* aqueous-phase hydrolysis of the Si-O linkage by H₃O⁺ in the Si(OSiH₃)(CH₃)₂-OSiH₃ cluster representing a low-κ organosilicate dielectric, 1 M etchant, 3 more waters treated explicitly, associative channel: ωB97M-V/C-PCM//B3LYP-D4 (remark: this method missed its lab check; the change with temperature is unreliable; probably too high, as the hydronium must stay beside the bond) log10 of the Eyring rate per bond in s⁻¹ (80 °C, 1 mol/L of etchant) -2.0, log10 of the Eyring rate per bond in s⁻¹ (160 °C, 1 mol/L of etchant) -0.8
* splitting of the silicon–fluorine bond of SiH(SiH₃)₂–F (a cluster mimicking silicon etched with a halogen) by OH⁻ in water, 1 M etchant, 3 more waters treated explicitly, associative channel: ωB97M-V/C-PCM//B3LYP-D4 (remark: this method missed its lab check; the change with temperature is unreliable; rough, as its top isn't a saddle) log10 of the Eyring rate per bond in s⁻¹ (80 °C, 1 mol/L of etchant) 6.1
* the aqueous cleavage of the Si-Si bond of SiH2-SiH2 in the ring SiH2(SiH2)4 (a cluster model of amorphous silicon) by F⁻, 3 further explicit waters, etchant at 1 mol/L, associative path: PBE0-D3(BJ)/SMD//B3LYP-D4 (remark: this method missed its lab check; the change with temperature is unreliable) log10 of the Eyring rate per bond in s⁻¹ (80 °C, 1 mol/L of etchant) -1.9
* aqueous GeH₂(OH)-SnH₃ + HF reaction (Ge–Sn cleavage, GeSn cluster model), 1 M etchant, 3 more waters treated explicitly, associative channel: ωB97M-V/C-PCM//B3LYP-D4 (remark: this method missed its lab check; the change with temperature is unreliable) log10 of the Eyring rate per bond in s⁻¹ (80 °C, 1 mol/L of etchant) -6.2